## an isolated pair of neutral Ne and Sb atoms, lowest electronic state found, head-on collision, by centre-of-mass energy
scalar-relativistic MP2 results
remark: not checked against measurements
distance of closest approach (at 1 eV): 2.325 Å
distance of closest approach (at 3 eV): 1.942 Å
distance of closest approach (at 10 eV): 1.518 Å
distance of closest approach (at 30 eV): 1.242 Å
distance of closest approach (at 100 eV): 0.978 Å
distance of closest approach (at 300 eV): 0.733 Å

## isolated system of one neutral arsenic atom and one neutral hafnium atom, lowest electronic state found, head-on collision, by centre-of-mass energy
scalar-relativistic LDA results
remark: not checked against measurements; lacks spin-orbit coupling, which matters here
distance of closest approach (at 1 eV): 1.771 Å
distance of closest approach (at 3 eV): 1.716 Å
distance of closest approach (at 10 eV): 1.585 Å
distance of closest approach (at 30 eV): 1.388 Å
distance of closest approach (at 100 eV): 1.126 Å

## isolated system of one neutral calcium atom and one neutral titanium atom, lowest electronic state found, head-on collision, by centre-of-mass energy
scalar-relativistic ωB97M-V results
remark: not checked against measurements
distance of closest approach (at 1000 eV): 0.4826 Å
distance of closest approach (at 3000 eV): 0.3207 Å

## isolated system of one neutral barium atom and one neutral iridium atom, lowest electronic state found, head-on collision, by centre-of-mass energy
scalar-relativistic CCSD(T) results
remark: not checked against measurements; lacks spin-orbit coupling, which matters here
distance of closest approach (at 1 eV): 1.861 Å
distance of closest approach (at 3 eV): 1.802 Å
distance of closest approach (at 10 eV): 1.673 Å
distance of closest approach (at 30 eV): 1.496 Å
distance of closest approach (at 100 eV): 1.256 Å

## an isolated pair of neutral Mg and Kr atoms, lowest electronic state found, head-on collision, by centre-of-mass energy
scalar-relativistic ωB97M-V results
remark: not checked against measurements
distance of closest approach (at 1 eV): 2.459 Å
distance of closest approach (at 3 eV): 2.028 Å
distance of closest approach (at 10 eV): 1.638 Å
distance of closest approach (at 30 eV): 1.318 Å
distance of closest approach (at 100 eV): 0.966 Å
distance of closest approach (at 300 eV): 0.709 Å

## an isolated pair of neutral Se and Rb atoms, lowest electronic state found, head-on collision, by centre-of-mass energy
scalar-relativistic r2SCAN results
remark: not checked against measurements
distance of closest approach (at 1 eV): 2.083 Å
distance of closest approach (at 3 eV): 1.958 Å
distance of closest approach (at 10 eV): 1.717 Å
distance of closest approach (at 30 eV): 1.433 Å
distance of closest approach (at 100 eV): 1.127 Å
distance of closest approach (at 300 eV): 0.855 Å

## isolated system of one neutral zinc atom and one neutral thallium atom, lowest electronic state found, head-on collision, by centre-of-mass energy
scalar-relativistic ωB97M-V results
remark: not checked against measurements
distance of closest approach (at 300 eV): 0.916 Å
distance of closest approach (at 1000 eV): 0.675 Å
distance of closest approach (at 3000 eV): 0.4975 Å

## isolated system of one neutral fluorine atom and one neutral tin atom, lowest electronic state found, head-on collision, by centre-of-mass energy
scalar-relativistic PBE0 results
remark: not checked against measurements
distance of closest approach (at 1000 eV): 0.4829 Å
distance of closest approach (at 3000 eV): 0.3149 Å

## isolated system of one neutral potassium atom and one neutral mercury atom, lowest electronic state found, head-on collision, by centre-of-mass energy
scalar-relativistic ωB97M-V results
remark: not checked against measurements
distance of closest approach (at 1000 eV): 0.632 Å
distance of closest approach (at 3000 eV): 0.4443 Å

## isolated system of one neutral lithium atom and one neutral iron atom, lowest electronic state found, head-on collision, by centre-of-mass energy
scalar-relativistic ωB97M-V results
remark: not checked against measurements
distance of closest approach (at 1 eV): 1.588 Å
distance of closest approach (at 3 eV): 1.363 Å
distance of closest approach (at 10 eV): 1.074 Å
distance of closest approach (at 30 eV): 0.841 Å
distance of closest approach (at 100 eV): 0.610 Å
distance of closest approach (at 300 eV): 0.4165 Å

## an isolated pair of neutral Sn and Cs atoms, lowest electronic state found, head-on collision, by centre-of-mass energy
scalar-relativistic Hartree-Fock results
remark: not checked against measurements
distance of closest approach (at 1 eV): 2.679 Å
distance of closest approach (at 3 eV): 2.430 Å
distance of closest approach (at 10 eV): 2.022 Å
distance of closest approach (at 30 eV): 1.671 Å
distance of closest approach (at 100 eV): 1.306 Å
distance of closest approach (at 300 eV): 1.020 Å

## isolated system of one neutral neon atom and one neutral calcium atom, lowest electronic state found, head-on collision, by centre-of-mass energy
scalar-relativistic MP2 results
remark: not checked against measurements
distance of closest approach (at 1000 eV): 0.3905 Å
distance of closest approach (at 3000 eV): 0.2376 Å

## an isolated pair of neutral Tc and Te atoms, lowest electronic state found, head-on collision, by centre-of-mass energy
scalar-relativistic ωB97M-V results
remark: not checked against measurements
distance of closest approach (at 1 eV): 1.972 Å
distance of closest approach (at 3 eV): 1.893 Å
distance of closest approach (at 10 eV): 1.727 Å
distance of closest approach (at 30 eV): 1.512 Å
distance of closest approach (at 100 eV): 1.230 Å
distance of closest approach (at 300 eV): 0.965 Å

## isolated system of one neutral sulfur atom and one neutral titanium atom, lowest electronic state found, head-on collision, by centre-of-mass energy
scalar-relativistic MP2 results
remark: not checked against measurements
distance of closest approach (at 1 eV): 1.561 Å
distance of closest approach (at 3 eV): 1.508 Å
distance of closest approach (at 10 eV): 1.380 Å
distance of closest approach (at 30 eV): 1.182 Å
distance of closest approach (at 100 eV): 0.925 Å
distance of closest approach (at 300 eV): 0.699 Å

## isolated system of one neutral yttrium atom and one neutral tungsten atom, lowest electronic state found, head-on collision, by centre-of-mass energy
scalar-relativistic PBE0 results
remark: not checked against measurements
distance of closest approach (at 300 eV): 0.938 Å
distance of closest approach (at 1000 eV): 0.699 Å
distance of closest approach (at 3000 eV): 0.515 Å

## an isolated pair of neutral Nb and La atoms, lowest electronic state found, head-on collision, by centre-of-mass energy
scalar-relativistic PBE0 results
remark: not checked against measurements
distance of closest approach (at 1000 eV): 0.708 Å
distance of closest approach (at 3000 eV): 0.510 Å